Simulation summary

[r2SCAN] hafnium (Hf) (P63/mmc), vacancy-mediated antimony diffusion, substitutional on the Hf site, paired with V_Hf: magnetic moment of Sb in the lowest-energy state = 0 μ_B, ΔV_rel (ground state) = -10.6 Å3, shortest Sb-Hf distance in the lowest-energy state = 3.08 Å